First-principles data

HSE06 hybrid DFT run on Pd6Sr2BSi (R-3m, No. 166), Ba incorporated on the Sr sublattice (BaSr), site fraction 1/8 finished: substitutional energy = 0.35 eV
r2SCAN meta-GGA run on Mg4IrRh3 (R-3m), Al substituting for Mg (next to 3 Ir and 5 Rh), 1 in 16 finished: substitutional energy = -1.81 eV
SCAN run on aluminum carbide (Al3C) (R-3m, No. 166), Ge incorporated on the Al sublattice (GeAl) (12-fold site), site fraction 1/21 (remark: doubtful: it includes the strain energy of another functional's geometry) finished: substitutional energy = -0.08 eV
vdW-DF-C09 run on titanium selenide (Ti5Se4) (I4/m, No. 87), Ni incorporated on the Ti sublattice (NiTi) (12-fold site), site fraction 1/15 (remark: doubtful: it includes the strain energy of another functional's geometry) finished: substitutional energy = 0.95 eV
DFT-LDA run on gold thallium sulfide (AuTlS2) (P4/mbm, No. 127), Ga incorporated on the Tl sublattice (GaTl), site fraction 1/8 (remark: doubtful: it includes the strain energy of another functional's geometry) finished: substitutional energy = 0.60 eV
r2SCAN meta-GGA run on fergusonite NbYO4, Pb incorporated on the Nb sublattice (PbNb), site fraction 1/4 finished: substitutional energy = 9.44 eV
HSE06 hybrid DFT run on scandium aluminum nitride (Sc4Al3N7) (C2/m, No. 12), Zn incorporated on the Al sublattice (ZnAl) (site 1 of 2), site fraction 1/9 finished: substitutional energy = 4.41 eV
r2SCAN meta-GGA run on MgNbIrNi (F-43m), Co substituting for Ir, 1 in 8 finished: substitutional energy = 1.51 eV
HSE06 hybrid DFT run on BiAuOS (Cmme, No. 67), Mg incorporated on the Bi sublattice (MgBi), site fraction 1/8 finished: substitutional energy = -2.23 eV
PET-OMat-S (machine-learned potential) run on Hf3S3Se2Te (P3m1), Sb substituting for Te, 1 in 4 (remark: doubtful: it includes the strain energy of another functional's geometry) finished: substitutional energy = 1.23 eV
r²SCAN+SOC run on Ga6PSb5 (Pmm2, No. 25), Al incorporated on the Ga sublattice (AlGa) (site 3 of 4), site fraction 1/24 (remark: doubtful: it includes the strain energy of another functional's geometry) finished: substitutional energy = -0.04 eV
r2SCAN meta-GGA run on Au-Ag-Al compound Au5Ag5Al2 (C2/m, No. 12), Ni incorporated on the Al sublattice (NiAl), site fraction 1/6 (remark: doubtful) finished: substitutional energy = 0.98 eV